Task: estimate the MACE-MPA-0 (machine-learned potential) result for the scandium germanide ScGe2 [Cmcm].
Answer: volume 18.7 Å³ per atom

Q: What does r²SCAN give for Pd8AgAu [P2/m]?
A: The volume is 15.4 Å³ per atom.

Q: What does MACE-MPA-0 (machine-learned potential) give for the hafnium rhodium boride HfRh3B [Pm-3m]?
A: The volume is 13.9 Å³ per atom.

Q: What does PBEsol give for the gold gallium telluride AuGaTe2 [I-42d]?
A: The volume is 29.5 Å³ per atom.